Calculated properties

With LDA, we obtain for a 2D sheet of WMoSe<sub>2</sub>Te<sub>2</sub> in Pm, #6 (3 monolayers) (remark: doubtful) an ionization potential of 5.12 eV.